Li12O4ICl3 in Im-3m, (411) surface by r2SCAN -> surface formation energy 0.5 J m⁻²
Nd4Si2O7S3 in No. 141 by r2SCAN (remark: 4f moments left out) -> net spin moment 0.0 μ_B/atom
BaAu2O2 in No. 141 by PBEsol -> net spin moment 0.0 μ_B/atom
TbLuBr3 in No. 12 by r2SCAN+rVV10 -> calculated density 6.69 g/cc, E_hull (compound itself excluded from the hull) 34 meV atom⁻¹